Calculated properties

Compound; Symmetry; System; Theory; Remark; Electromigration wind-force coefficient K, Z*_wind × ρ, with j parallel to the jump vector (negative = force in the direction of electron flow) [μΩ·cm]
Zr2Si; I4/mcm, tetragonal; exchange of a host Zr atom with a neighboring Zr vacancy, 2.96 Å jump with fractional vector -0.32, -0.32, 0; RPBE + a wind-force scattering model; "the same calculation in r2SCAN missed its lab check; not relaxed in its magnetic state; its sign is often wrong in transition metals"; 269
Al; Fm-3m; jump of one solute Hf atom into a neighboring Al vacancy, 2.83 Å jump with fractional vector 0, 0.5, 0.5; PBEsol + a wind-force scattering model; the same calculation in r2SCAN missed its lab check; -656
Ta; Im-3m; jump of one solute Si atom into a neighboring Ta vacancy, 2.86 Å jump with fractional vector 0.5, 0.5, 0.5; r2SCAN + a wind-force scattering model; "this method missed its lab check; its sign is often wrong in transition metals"; 103
Ru; P63/mmc, hexagonal; impurity-diffusion jump of one nickel atom into a neighboring ruthenium vacancy, 2.64 Å jump with fractional vector 0.33, 0.67, 0.5; RPBE + a wind-force scattering model; "the same calculation in r2SCAN missed its lab check; not relaxed in its magnetic state; the calculated sign isn't robust; its sign is often wrong in transition metals"; 6
Ag; Fm-3m, cubic; impurity-diffusion jump of one ruthenium atom into a neighboring silver vacancy, 2.9 Å jump with fractional vector 0, 0.5, 0.5; PBEsol + a wind-force scattering model; "the same calculation in r2SCAN missed its lab check; the functionals differ widely; not relaxed in its magnetic state"; -752
Ir; Fm-3m, cubic; impurity-diffusion jump of one rhenium atom into a neighboring iridium vacancy, 2.72 Å jump with fractional vector 0, 0.5, 0.5; r2SCAN + a wind-force scattering model; "this method missed its lab check; not relaxed in its magnetic state; its sign is often wrong in transition metals"; 161
ScAl; Pm-3m, cubic; exchange of a host Sc atom with a neighboring Sc vacancy, 3.37 Å jump with fractional vector 1, 0, 0; LAK + a wind-force scattering model; "the same calculation in r2SCAN missed its lab check; may depend on the cell's size; the crystal distorts easily, so it may depend on the cell; the calculated sign isn't robust; its sign is often wrong in transition metals"; 19
Ru2Al3; I4/mmm; jump of one host Ru atom into a neighboring Ru vacancy, 3.02 Å jump with fractional vector 0, 0, -0.21; r2SCAN + a wind-force scattering model; "this method missed its lab check; its sign is often wrong in transition metals"; -370